r2SCAN+rVV10 predicts that a surface Mo atom (bonded to 2 O and 10 Mo, and to N of the adsorbate; 1.0 Å below the adsorbate-free surface's top heavy atom) beside reacted Hf(NEtMe)4 (split into C9H24HfN3 (on Mo and O) and C3H8N (on Mo)) on Mo(110) surface with a 1/2 ML (2×1) oxygen overlayer in threefold sites (0.55 nm⁻² coverage) (remark: other products may be lower) has a smallest bonded Mo–O distance of 2.08 angstrom, a Mo-O bond length (max) of 2.09 angstrom, a smallest bond length d(Mo–Mo) of 2.56 angstrom, a Mo-Mo bond length (max) of 3.28 angstrom and a substrate–adsorbate bond distance d(Mo–N) of 2.21 angstrom.